Computed values

ZrNCl monolayer/Pd (111) interface
functional: r2SCAN+rVV10 with HSE06 band edges
remark: this method failed a lab check: a barrier's change between two contacts, against spectra
Schottky barrier Φn: 0.207 eV
Schottky barrier Φp: 2.67 eV

interface between Hf3Ba and ZrO2
functional: DFT (r2SCAN)
remark: a learned potential made the glass
metal work function after separation from the dielectric: 2.63 eV
unrelaxed work of separation: 2.82 J/m²

NbO2 (100) on top of ZrSiO4 (100)
functional: r2SCAN+rVV10
interface separation energy: 1.19 J/m²
shortest nearest-neighbor distance across the interface: 2.08 Å
interface dipole Δ: 0.204 eV

bilayer with CdI2 on top of CdPSe3
functional: r2SCAN+rVV10 with HSE06 band edges
remark: this method failed a lab check: barrier for holes
ΔEv (CdPSe3 relative to CdI2): 0.447 eV